First-principles data

Within PBE+D3(BJ), the (110) surface of CsKSnCl6 (space group F-43m) (11.1 Å film) is found to have an ionization energy of 7.3 eV. The (010) surface of InGa3As4 (space group Cm) (6.1 Å film) was studied in DFT (PBE), where its EA equals 4.3 eV. Within DFT (PBE), the (11-20) surface of NiFe (space group P-6m2) (6.2 Å film) is found to have a DOS within ~0.2 eV of EF of 1.025 states/eV per atom, a spin polarization near the Fermi level of -68.15 % and a maximum local spin moment of 3.109 Bohr magnetons. Within DFT (PBEsol), NbTiSi4 (space group Amm2) is found to have a DOS within ~0.2 eV of EF of 0.415 states/eV per atom.